Simulation summary

r²SCAN run on GaAs-on-Ga₃InAs₄ stack (Ga₃InAs₄ strain +0%, cation-first sequence) (remark: positive if it keeps its carrier in the second material) finished: conduction band offset = 0.162 eV
LDA run on anion-first Ga₃InPAs₃/GaAs interface with GaAs under +0% strain (remark: positive if it keeps its carrier in the second material) finished: conduction band offset = -0.0372 eV
PBE run on anion-first AlIn₃P₂As₂/AlGa₃As₄ interface with AlGa₃As₄ under −0.5% strain (remark: positive if it keeps its carrier in the second material) finished: conduction band offset = -0.113 eV